Simulation summary

Compound & Symmetry & Method & Atomic volume [Å³ per atom] \\
\hline
La2CoGe & P21/m & r2SCAN & 25.9 \\
tetragonal Pt₆PdNi & P4/mmm & r2SCAN & 14.8 \\